Simulation summary

Compound; Case; Functional; Remark; Result
interstitial-type O defect near the boundary of non-crystalline Al₂O₃ on non-crystalline InGaZnO₄; a-InGaZnO₄, 0.5 Å from interface 2, bonding 1 O + 1 Zn (charge +2) / 1 Al + 2 In + 1 Zn (charge -2); HISS; "one site in one model; includes a wider rearrangement of the stack; not converged with the cell's size; its depth differs with its charge; the same calculation in HSE06 missed its lab check"; defect level (+1/-2) above E_V of a-InGaZnO₄ 2.08 eV
C substituting for O near the a-SiO₂/a-InGaZnO₄ interface; 2.5 Å into the a-InGaZnO₄ from interface 2; HSE06; "one site in one model; the glass itself may hold the carrier; includes a wider rearrangement of the stack; an unsure charge correction; this method missed its lab check"; defect level (+6/+4) above E_V of a-InGaZnO₄ 2.15 eV
Si_Hf + H near the interface of amorphous HfO₂ on amorphous InGaZnO₄; 2.6 Å into the a-HfO₂ from interface 1; HSE06; "one site in one model; includes a wider rearrangement of the stack; involves a charge at which the stack's own anions bond to each other; its depth differs with its charge; this method missed its lab check"; defect level (+3/+1) above E_V of a-InGaZnO₄ 1.58 eV